Simulation summary

We ran r2SCAN+rVV10 on pyrrole adsorbed on α-cristobalite SiO2(101) with 4.9 single silanols per nm² (coverage 0.61 per nm², intact) and found that its shortest hydrogen bond (N-H···O, from the adsorbate's H to the acceptor) is 1.96 Å and its largest change in N-H bond length on adsorption is 0.012 Å.